Q: What does r²SCAN, of the electrons alone give for NbS2Cl2 in C2/m?
A: The Δn is 0.417 and the RI is 2.268.

Q: What does r2SCAN meta-GGA give for PtHgCd in Pmmm?
A: The calculated band gap is 0.00 eV.

Q: What does HSE06 hybrid DFT give for CdZnOF2 in C2?
A: The calculated minimum direct band gap is 2.33 eV.

Q: What does r²SCAN, for the best-conducting or the mean polarisation give for Ta3Al5C2 in P-3m1?
A: The energy of the lowest-lying plasmon mode for the most conducting or the mean polarization is 19.29 eV.